First-principles data

With HSE06, we obtain for the point defect Cr_{B} in c-BN (charge +1, spin 1, about Td symmetry, nucleus: B with 4 N at 1.55 to 1.57 Å, 4.44 Å from the atom with the most spin, mean of 12 alike) (remark: in a test radical the isotropic part was over 25% off the all-electron value) a smallest-magnitude ¹¹B A-tensor principal component of -0.09 MHz, an intermediate-magnitude principal value of A(¹¹B) of -0.15 MHz, a principal ¹¹B hyperfine coupling constant with the largest absolute value of 0.71 MHz and a core spin-polarisation contribution to the ¹¹B Fermi contact term of 0.00 MHz.
Calculations on the B_{Si}-Ni_{i} complex in Si (charge 0, spin 1/2, about Cs symmetry, nucleus: B with 4 Si at 2.07 to 2.17 Å and 1 Ni at 2.10 Å, part of the defect, 2.1 Å from the atom with the most spin) with HSE06 (remark: in a test radical the isotropic part was over 25% off the all-electron value) yield a smallest-magnitude ¹¹B A-tensor principal component of -1.72 MHz, an intermediate-magnitude principal value of A(¹¹B) of 3.76 MHz, a principal ¹¹B hyperfine coupling constant with the largest absolute value of 8.33 MHz and a core spin-polarisation contribution to the ¹¹B Fermi contact term of -4.66 MHz.
Calculations on the B_{Mg}-Va_{Mg} complex in MgO (charge 0, spin 1/2, about Cs symmetry, nucleus: B with 3 O at 1.39 to 1.45 Å and 2 Mg at 2.40 Å, part of the defect, 3.34 Å from the atom with the most spin) with HSE06 (remark: HSE06, which gave the structure, may spread the hole too far; in a test radical the isotropic part was over 25% off the all-electron value) yield a smallest-magnitude ¹¹B A-tensor principal component of 0.30 MHz, an intermediate-magnitude principal value of A(¹¹B) of -1.23 MHz, a principal ¹¹B hyperfine coupling constant with the largest absolute value of -1.57 MHz and a core spin-polarisation contribution to the ¹¹B Fermi contact term of 0.07 MHz.
With HSE06, we obtain for the B_{Si}-N_{O} complex in sinoite (Si2N2O) (charge 0, spin 1, about C1 symmetry, nucleus: B with 4 N at 1.55 to 1.59 Å, part of the defect, 1.59 Å from the atom with the most spin) (remark: in a test radical the isotropic part was over 25% off the all-electron value) a smallest-magnitude ¹¹B A-tensor principal component of -10.6 MHz, an intermediate-magnitude principal value of A(¹¹B) of -17.6 MHz, a principal ¹¹B hyperfine coupling constant with the largest absolute value of -17.8 MHz and a core spin-polarisation contribution to the ¹¹B Fermi contact term of 1.93 MHz.